DFT results

RbCuPdF₅ in Pnma by DFT-r2SCAN => bulk modulus 37 GPa
Y₃Pt₄Al₂ in C2/m by DFT-r2SCAN => resistivity times mean free path along worst axis 27.8 ×10⁻¹⁶ Ω m²
Nb2O5 in P212121 by DFT-r2SCAN => formation energy -2.82 eV per atom [observed: Nb2O5 (phase not stated): formation enthalpy -463.2 kcal/mol, or -2.869 eV/atom (298 K)]
Li₂FeCr(PO₄)₂ in P2₁/m by r2SCAN+U => nearest neighbours (P–O) 1.51 Å, nearest neighbours (Li–O) 2.02 Å, nearest neighbours (Fe–O) 2.07 Å, nearest neighbours (Cr–O) 2.09 Å
Pd₂ZrSn in P6₃/mmc by DFT-r2SCAN => interband ε2 (0.5 eV) 19, interband ε2 (0.75 eV) 25, interband ε2 (1 eV) 32, interband ε2 (1.25 eV) 18, interband ε2 (1.5 eV) 9.9, interband ε2 (2 eV) 13
Ba2CuMgV2F14 in C2/c by DFT-HSE06 => sizes of the largest moments within atomic spheres (V) 1.51 μB, sizes of the largest moments within atomic spheres (Cu) 0.82 μB
Sc₁₂Fe₆Sb in Im3̄ by DFT-r2SCAN => electrons per atom (filled shells, Sc 3d) 1.9, band centre from the Fermi level (filled shells, Sc 3d) -1.49 eV, electrons per atom (filled shells, Fe 3d) 6.9, band centre from the Fermi level (filled shells, Fe 3d) -2.28 eV, electrons per atom (filled shells, Sb 5s) 1.6, band centre from the Fermi level (filled shells, Sb 5s) -10.26 eV
SrCdBi₂ in I4/mmm by r2SCAN+rVV10 => shear modulus 23.9 GPa, Young's modulus 59.2 GPa, Poisson ratio 0.24, density 8.29 g/cm³, hydrostatic bulk modulus 35.2 GPa, universal anisotropy index 0.52 [observed: density 8.35 g/cm³ (SrZnBi2 type, single crystal, X-ray density, X-ray diffraction)]